{"compound": "hydroxylated monoclinic HfO2(-111), with 2.3 terminal OH, 2.3 bridging OH and 2.3 H2O per nm²", "system": "Cl atom (bonded to Hf of the surface; accepting an H bond from O; Cl-surface Hf 2.60 Å) of reacted Si2Cl6 (split into Cl4Si2 (on O) and 2 × Cl (on Hf)), coverage 0.76 per nm²", "method": "HSE06 ΔSCF on r²SCAN+rVV10 geometries", "remark": "its lab check passed, but had no case like this; other products may be lower", "Cl 2p3/2 BE (vs. E_vac of the adsorbate-free surface, one-point calibration to experiment) [eV]": 203.16}